{"compound": "clean Ir(111)", "system": "N atom (bonded to 2 C and Ta; N-C 1.45 Å, N-Ta 2.08 Å) of intact adsorbed Ta(NMe2)5, coverage 0.98 per nm²", "method": "RPBE ΔSCF on r2SCAN+rVV10 geometries", "remark": "not checked against measurements; partly dissociated, with a bond stretched by over 18%; the hole is probably overscreened in this small cell; a charge-transfer final state, so the main line may lie higher", "core-level N 1s binding-energy shift (relative to N bonded to 2 C and Ta in gaseous Ta(NMe2)5, a mean over 5 such atoms, after adding the adsorbate-free surface's work function) [eV]": 0.21}
{"compound": "isolated Ni atom adsorbed on 1L-WS₂ at +1.5% biaxial strain", "method": "transition-state theory on rev-vdW-DF2 with r2SCAN+rVV10's prefactor", "remark": "the same calculation in r2SCAN+rVV10 missed its lab check on barriers", "per-path rate constant for hopping in the lowest-barrier direction at 25 °C [s⁻¹]": 0.026, "per-path rate constant for hopping in the lowest-barrier direction at 100 °C [s⁻¹]": 19, "per-path rate constant for hopping in the lowest-barrier direction at 250 °C [s⁻¹]": 37000, "per-path rate constant for hopping in the lowest-barrier direction at 400 °C [s⁻¹]": 2.4e+06}
{"compound": "low-density a-InGaZnO₄ model with ρ = 4.75 g·cm⁻³", "system": "O atom (bonded to 2 In and 1 Ga; 3.37 Å from the defect) at an O vacancy (charge +2; the missing O was bonded to 2 In and 1 Ga; nearest metals Ga at 2.1 Å, In at 2.3 Å, In at 3.2 Å, In at 3.2 Å and Zn at 4.0 Å)", "method": "LAK on r2SCAN geometries", "remark": "such values missed their lab check; a learned potential made the glass; includes a lasting rearrangement of the glass", "NQCC C_Q for ¹⁷O [MHz]": 4.22}
{"compound": "a-In–Ga–Zn–O with cation ratio In:Ga:Zn = 10:1:1", "system": "O atom (bonded to 2 In and 1 Zn; 2.73 Å from the defect) at an O vacancy holding one H (charge +1; as H on metal; the missing O was bonded to 2 Ga and 1 Zn; nearest metals Ga at 1.8 Å, Zn at 1.9 Å, Ga at 2.8 Å, Ga at 3.2 Å and In at 3.5 Å)", "method": "LAK on r2SCAN geometries", "remark": "such values missed their lab check; a learned potential made the glass", "NQCC C_Q for ¹⁷O [MHz]": 2.73}
{"compound": "4H-SiC", "system": "S–O defect pair (S_C–O_C), 4H polytype, charge 0, on the C site with 4 Si at 1.89 Å and the C site with 4 Si at 1.88 to 1.90 Å, atom: Si with 1 O at 1.67 Å, 2 C at 1.88 to 1.91 Å, 2 Si at 2.32 to 2.62 Å and 1 S at 2.58 Å, 1.7 Å from the defect", "method": "r2SCAN ΔSCF", "remark": "such values missed their lab check; the frozen core may make Si's shifts 10 to 20% too large", "Si 2p core-level shift relative to the same site in the perfect crystal [eV]": -0.35, "ΔE_B(Si 2p) relative to the perfect-crystal Si site average [eV]": -0.37, "initial-state Si 2p binding-energy shift with respect to the corresponding site in the pristine crystal [eV]": -0.15, "screening contribution to the Si 2p binding-energy shift with respect to the corresponding site in the pristine crystal [eV]": -0.20}
{"compound": "α-Al2O3", "space_group": "R-3c", "system": "Be on Al's site, charge 0, spin 1/2, about C1 symmetry, nucleus: O with 3 Al at 1.79 to 1.86 Å, 2.7 Å from the atom with the most spin", "method": "HSE06", "isotropic ¹⁷O HFCC [MHz]": -3.82, "anisotropic ¹⁷O hyperfine coupling constant b (A∥ = a + 2b) [MHz]": -4.60, "C_Q(¹⁷O) [MHz]": 3.57, "EFG asymmetry parameter η": 0.15, "spin density integrated over the atom's Voronoi cell [electrons]": 0.024, "PAW-sphere s spin population of the atom [electrons]": 0.001}
{"compound": "InGaZnO₄:As (R3m, 11.1% substitution on the Zn site, [As] = 1.4×10²¹ cm⁻³)", "system": "crystal with Ga and Zn in separate layers, periodic array of neutral dopants, at the undoped r2SCAN lattice, site symmetry 1, no spin-orbit coupling", "method": "HSE06 on r2SCAN geometries", "remark": "this method missed its lab check; another form is close in energy, and other methods may prefer it", "conductivity effective mass along c (pristine host, rigid-band model, same electron density) [m₀]": 0.534, "rigid-band optical mass m*_opt perpendicular to c of the undoped crystal at matched electron density [m₀]": 0.424}
{"compound": "wurtzite GaN", "space_group": "P6₃mc, #186", "system": "vacancy–Ge defect pair (V_Ga–Ge_Ga), net spin 1 μB at charge -1 and 0 μB at charge -2", "method": "r²SCAN", "remark": "this method missed its lab check", "charge-state transition level (−1/−2) referenced to the VBM [eV]": 1.42, "charge-state transition level (−1/−2) under the CBM [eV]": 0.94}
{"compound": "amorphous Ga-Zn oxide (Ga:Zn = 1:2)", "system": "hydroxyl's O at interstitial H (charge -1; with two electrons trapped on metals)", "method": "HSE06 on r2SCAN geometries", "remark": "such values missed their lab check; a learned potential made the glass; some sites may ionize in a larger cell; some sites aren't minima in HSE06; most sites include a lasting rearrangement of the glass; most sites are probably less stable than at charge +1", "mean magnitude of the ¹⁷O quadrupolar coupling constant C_Q over the 10 sites coordinated by 1 Ga and 2 Zn [MHz]": 4.97, "average absolute quadrupolar coupling constant C_Q of O-17, 6 sites bonded to 2 Zn [MHz]": 6.52, "average absolute quadrupolar coupling constant C_Q of O-17, 8 sites bonded to 3 Zn [MHz]": 5.60}
{"compound": "CF₄ adsorbed on aminated monoclinic HfO₂(001), with 3.8 bridging NH₂ and 3.8 bridging OH per nm²", "system": "coverage 0.95 per nm², intact", "method": "r2SCAN+rVV10", "remark": "the surface is metastable, as it has a lower form", "Q_Bader(adsorbate), net [e]": -0.03, "vacuum level shift ΔE_vac due to adsorption [eV]": -0.07}
{"compound": "(101) surface of α-cristobalite SiO₂ with 4.9 F/nm²", "system": "etch step (*O)SiF3 + F(g) → *O• + SiF4(g) (F• breaking the last Si-O back bond, from the Si side; once the site has reacted with 2 HF), 1.63 nm² cell", "method": "transition-state theory on r2SCAN+rVV10", "remark": "this method missed its lab check on barriers; a barrierless path may exist; semilocal DFT tends to lower or remove radicals' barriers", "log10 of the reaction rate per free site (s⁻¹) from the gas at 1 Torr and 25 °C": 3.4, "log10 of the reaction rate per free site (s⁻¹) from the gas at 1 Torr and 250 °C": 3.7, "log10 of the reaction rate per free site (s⁻¹) from the gas at 1 Torr and 600 °C": 3.9, "base-10 logarithm of the forward rate constant in s⁻¹ at 25 °C, with the adsorbed state as the initial state": 8.1, "base-10 logarithm of the forward rate constant in s⁻¹ at 250 °C, with the adsorbed state as the initial state": 10.0}
{"compound": "gas-phase oxidative addition Pt(CH3)2(cod) + CH3CH2I → Pt(C2H5)(CH3)2(cod)I", "system": "cod: 1,5-cyclooctadiene", "method": "ωB97X-D3(BJ)", "C···I distance for the cleaved bond in the product [Å]": 3.26, "C-I Mayer BO (cleaved bond, product)": 0.00, "interatomic distance R(Pt-C) of the newly created bond in the product [Å]": 2.06, "BO_Mayer(Pt–C) of the new bond in the product": 0.92, "interatomic distance R(Pt-I) of the newly created bond in the product [Å]": 2.73, "BO_Mayer(Pt–I) of the new bond in the product": 0.74}
{"compound": "Si", "space_group": "Fd3̄m, #227", "system": "substitutional Be on the Si site at the 30° Shockley partial dislocation, Burgers vector 1/6⟨112⟩, line along ⟨110⟩, glide plane (111), core structure: glide set, with its core atoms paired along the line, one defect per 15.4 Å of line", "method": "r²SCAN", "remark": "not checked against measurements", "ε(0/-1) − E_VBM,bulk at the core [eV]": 0.30, "ε(-1/-2) − E_VBM,bulk at the core [eV]": 0.63, "charge transition level ε(0/-1) in the bulk, relative to the VBM [eV]": 0.10, "charge transition level ε(-1/-2) in the bulk, relative to the VBM [eV]": 0.29}
{"compound": "m-ZrO₂", "system": "Sc–Sc defect pair (Sc_Zr–Sc_Zr), charge 0", "method": "r²SCAN", "remark": "such values missed their lab check", "initial-state chemical shift of the oxygen 1s binding energy for one atom 0.6 Å from the centre of the defect, referenced to the perfect lattice [eV]": 2.07, "initial-state chemical shift of the oxygen 1s binding energy for one atom 1.8 Å from the centre of the defect, referenced to the perfect lattice [eV]": 2.54, "initial-state chemical shift of the oxygen 1s binding energy for one atom 2.4 Å from the centre of the defect, referenced to the perfect lattice [eV]": -0.17, "initial-state chemical shift of the oxygen 1s binding energy for one atom 2.5 Å from the centre of the defect, referenced to the perfect lattice [eV]": -0.21, "initial-state chemical shift of the oxygen 1s binding energy for one atom 2.8 Å from the centre of the defect, referenced to the perfect lattice [eV]": 0.10, "initial-state chemical shift of the oxygen 1s binding energy for one atom 2.9 Å from the centre of the defect, referenced to the perfect lattice [eV]": -0.01}
{"compound": "Ge(100)-(2×1):H,OH with one of each on every dimer and all OH along the same edge of the row", "system": "surface Ge atom (bonded to H and 3 Ge; 1.6 Å below the adsorbate-free surface's top heavy atom) beside reacted SiH2I2 (split into H3IO2Si (with H2O2 from the slab, with no bond to the surface), H (on Ge) and I (on Ge)), coverage 0.78 per nm²", "method": "PBEsol ΔSCF on r2SCAN+rVV10 geometries", "remark": "its lab check passed, but had no case like this; a 3p hole stands in for the 3d one; other products may be lower", "Ge 3d5/2 binding energy (referenced to the vacuum level of the adsorbate-free surface, calibrated to one measured line) [eV]": 33.92, "Ge 3d5/2 core-level shift with respect to the substrate line [eV]": 0.05}
{"compound": "gas-phase dissociation ScCl₃(thf) → ScCl₃ + THF", "system": "thf: tetrahydrofuran", "method": "B2GP-PLYP-D3(BJ)//ωB97X-D3(BJ)", "remark": "not checked against measurements", "bond dissociation energy D_0 [eV]": 1.79}
{"compound": "amorphous In-Ga-O with In:Ga = 3:1", "system": "O atom (bonded to 2 In and 1 Ga; 3.67 Å from the defect) at an O vacancy holding one H (charge -1; as H on metal; the missing O was bonded to 3 In and 1 Ga; nearest metals In at 1.9 Å, In at 2.0 Å, Ga at 2.1 Å, In at 2.7 Å and Ga at 3.7 Å)", "method": "LAK on r2SCAN geometries", "remark": "such values missed their lab check; a learned potential made the glass; it may ionize in a larger cell; metals trap two of the electrons, and in HSE06 such forms are almost never as stable as charge +1", "NQCC C_Q for ¹⁷O [MHz]": 3.03}
{"compound": "the aqueous equilibrium [Cu(C10H13N2O8)]⁻ ⇌ [Cu(C10H12N2O8)]²⁻ + H⁺", "system": "ligand, in any protonation state: ethylenediaminetetraacetate", "method": "r2SCAN-D4/SMD//B3LYP-D4 with no outer waters and a literature proton hydration energy", "remark": "the same calculation in ωB97M-V/SMD missed its lab check; the method's mean absolute error on like measurements is 4.0 log units", "dissociation constant (pKa, 25 °C)": 4.2}
{"compound": "HfF₄(100) surface", "system": "ligand transfer F* + Sn(acac)2 → acac* + SnF(acac), which hands acac to a top Hf atom (originally bonded to 6 F), 1.52 nm² cell", "method": "HSE06-D3(BJ)//r2SCAN+rVV10", "remark": "r2SCAN+rVV10 missed its lab check on barriers; a lower path may exist; a more strongly bound state lies off this path; no saddle was found", "effective barrier including desorption, defined as the largest rise from any state to a later state [eV]": 0.54}
{"compound": "ScSi", "space_group": "Cmcm", "system": "interstitial C next to a vacancy of Sc", "method": "RPBE", "remark": "not checked against measurements; only metastable, as the same atoms are lower as a pair", "relative formation energy of C (most stable site = 0) under extreme Sc-rich conditions, at which a native defect forms at no energy cost [eV]": 5.57, "relative formation energy of C (most stable site = 0) under extreme Si-rich conditions, at which a native defect forms at no energy cost [eV]": 1.07, "formation energy relative to the most stable C site, at the midpoint of the chemical potential range [eV]": 2.70}
{"compound": "gaseous Co(C2Me2)(CO)2", "system": "name: (2-butyne)dicarbonylcobalt", "method": "ωB97M-V//ωB97X-D3(BJ)", "remark": "not checked against measurements", "adiabatic electron affinity (EA_a) [eV]": 1.21}
{"compound": "amorphous In-Zn-O with In:Zn = 1:2", "system": "Zn atom (bonded to 5 O; 3.49 Å from the defect) at interstitial H (charge -1; as H on metal; nearest metals Zn at 1.9 Å, In at 1.9 Å, Zn at 1.9 Å, Zn at 3.2 Å and Zn at 3.2 Å)", "method": "LAK on r2SCAN geometries", "remark": "such values missed their lab check; a learned potential made the glass; usually not the lowest form at this charge; includes a lasting rearrangement of the glass", "⁶⁷Zn quadrupole coupling constant (C_Q) [MHz]": 24.9}
{"compound": "amorphous Ga-Zn-O with Ga:Zn = 5:1", "system": "O atom (bonded to 2 Ga and 1 Zn; 3.01 Å from the defect) at an O vacancy holding one H (charge +1; as H on metal; the missing O was bonded to 3 Ga; nearest metals Ga at 1.7 Å, Ga at 2.3 Å, Ga at 2.5 Å, Ga at 2.9 Å and Ga at 3.3 Å)", "method": "HSE06 on r2SCAN geometries", "remark": "such values missed their lab check; a learned potential made the glass", "NQCC C_Q for ¹⁷O [MHz]": 5.61}
{"compound": "CuAu-type In₀.₅Ga₀.₅As", "system": "Zn–S defect pair (Zn_Ga–S_As), an ordered alloy, in its lowest form at each charge", "method": "r²SCAN", "remark": "not checked against measurements", "relaxation volume ΔV_rel of the 0 charge state [Å³]": -5.0, "dE_f/dε for biaxial strain in the (001) plane, tension positive, q = 0 [meV/%]": 12, "min ∂E_form/∂ε for uniaxial stress along tetragonal [100], tension positive, minimum taken over orientations, charge state q = 0 [meV/%]": 1, "upper limit over orientations of the formation energy vs. tensile strain slope, [100] uniaxial stress in the tetragonal setting, charge 0 [meV/%]": 10}
{"compound": "gas-phase dissociative ionization e⁻ + Cr(CO)5(CNMe) → Cr(CO)5 + CNMe⁺ + 2 e⁻", "system": "CNMe: methyl isocyanide", "method": "B2GP-PLYP-D3(BJ)//ωB97X-D3(BJ)", "remark": "this method's mean absolute error is over its lab check's limit", "thermochemical threshold at 0 K [eV]": 13.55}
{"compound": "gaseous CoH(cod)⁺", "system": "doublet, rearranged, cation of: (1,5-cyclooctadiene)hydridocobalt", "method": "ωB97X-D3(BJ)", "remark": "a ground state's spin is unsure", "smallest Co–C separation [Å]": 1.940}
{"compound": "the gas-phase protolysis Cu(hfac)(vtms) + N2H4 → Cu(NH2NH)(vtms) + Hhfac", "system": "Hhfac: hexafluoroacetylacetone (enol), hfac: hexafluoroacetylacetonate, vtms: vinyltrimethylsilane, SiC5H12", "method": "ωB97M-V//ωB97X-D3(BJ)", "remark": "this method missed its lab check on transition metals' reaction enthalpies", "reaction enthalpy ΔH_r (298 K) [kJ/mol]": 160.6, "ΔG_r at 1 bar and 100 °C [kJ/mol]": 150.2, "ΔG_r at 1 bar and 200 °C [kJ/mol]": 146.7, "ΔG_r at 1 bar and 300 °C [kJ/mol]": 143.2, "ΔG_r at 1 bar and 400 °C [kJ/mol]": 139.5}
{"compound": "thermal ALD of Cu on Cu(111) from Cu(hfac)(cod), then O2, then NH3", "system": "doses: 10 Pa for 2 s then 100 Pa for 10 s then 100 Pa for 10 s, with 5 s purges, cod: 1,5-cyclooctadiene, hfac: hexafluoroacetylacetonate", "method": "a mean-field microkinetic model on rev-vdW-DF2 (worse than guessing on published processes)", "remark": "this model missed its lab check; the precursor already loosens a ligand as it lands; the model has no sink for the precursor's carbon, so any that stays limits growth; saturation is unsure, as dense layers rebuild the surface; no growth of Cu, with solid C favoured; that may be false, as this functional puts deposition too far uphill; not yet steady", "net per-cycle Cu growth at 200 °C [atoms/nm²]": 0.016}
{"compound": "gaseous FeCpEt(CO)", "system": "name: carbonyl(cyclopentadienyl)(ethyl)iron", "method": "binary-encounter-Bethe (BEB) theory on G0W0 levels//ωB97X-D3(BJ)", "remark": "not checked against measurements; a ground state's spin is unsure", "Maxwellian-averaged ionization rate coefficient at an electron temperature of 2 eV [m³/s]": 1.1e-15, "Maxwellian-averaged ionization rate coefficient at an electron temperature of 3 eV [m³/s]": 6.7e-15, "Maxwellian-averaged ionization rate coefficient at an electron temperature of 5 eV [m³/s]": 3.6e-14, "Maxwellian-averaged ionization rate coefficient at an electron temperature of 10 eV [m³/s]": 1.7e-13}
{"compound": "reaction Hf(NH2)(Cp)* → Hf(Cp)* + NH2* on Hf/N-terminated HfN(100)", "method": "optB88-vdW//rev-vdW-DF2", "remark": "the same calculation in rev-vdW-DF2 missed its lab check", "activation energy from the adsorbed reactant [eV]": 1.44}
{"compound": "Ga₂O₃ in the amorphous phase", "system": "Ga atom (neighbours O at 1.85, 1.85, 1.87 and 1.88 Å; nearest metal Ga at 2.85 Å; 2.23 Å from the defect) at an O vacancy (charge +2; the missing O was bonded to 3 Ga; nearest metals Ga at 2.2 Å, Ga at 2.5 Å, Ga at 2.5 Å, Ga at 3.0 Å and Ga at 3.6 Å)", "method": "LAK ΔSCF on r2SCAN geometries", "remark": "not checked against measurements; a learned potential made the glass; without the cell's charged background, about 0.2 eV higher per unit of positive charge", "ΔE_B(Ga 2p) with respect to the pristine-film Ga average [eV]": 0.65}
{"compound": "iridium interstitial in amorphous ZrSiO₄", "system": "charge 0, mean over cells' lowest sites", "method": "DD-PBE0 on r2SCAN geometries", "remark": "not checked against measurements; a learned potential made the glass", "E_sol (ref. free Ir atom) [eV]": -2.80}